Computed values

Task: estimate the r2SCAN on r2SCAN+rVV10 geometries result for the adsorbed product of the step O-HfCl3* + HCOOH → O-HfCl2(O2CH)* + HCl (earlier: HfCl4 binds at O-H and loses Cl as HCl) on α-cristobalite SiO2(101) surface with 4.9 single silanol groups per nm² (surface concentration Γ = 0.61 nm⁻²) (remark: the product may have lower forms).
Answer: vacuum level with the adsorbate relative to that of the adsorbate-free surface 0.22 eV